With DFT-HSE06, we obtain for LuSiO (space group R-3m) (remark: without LO-TO splitting) an ω_max(Γ) of 475 cm⁻¹.
With PET-MAD-S 1.6 (machine-learned potential), we obtain for In6P3BiSb2 (space group P3m1) (remark: without LO-TO splitting) an ω_max(Γ) of 312 cm⁻¹.
With DFT-PBEsol, we obtain for MgCdBe2S4 (space group P3m1) (remark: without LO-TO splitting) an ω_max(Γ) of 608 cm⁻¹.
Calculations on TiFe2Al (space group P4/mmm) with PET-OMat-S (machine-learned potential) (remark: without LO-TO splitting) yield an ω_max(Γ) of 345 cm⁻¹.
Calculations on ordered AlSe0.5S0.5 (space group R3m) with r2SCAN+D3(BJ) (remark: without LO-TO splitting) yield an ω_max(Γ) of 482 cm⁻¹.
With MACE-MPA-0 (machine-learned potential), we obtain for Ni2Co3Cu3Al2 (space group Pm) (remark: without LO-TO splitting) an ω_max(Γ) of 458 cm⁻¹.
Calculations on TaIr2 (space group Fd-3m) with MACE-MPA-0 (machine-learned potential) (remark: without LO-TO splitting) yield an ω_max(Γ) of 287 cm⁻¹.
With PET-OMat-S (machine-learned potential), we obtain for Mo4V (space group I4/m) (remark: without LO-TO splitting) an ω_max(Γ) of 277 cm⁻¹.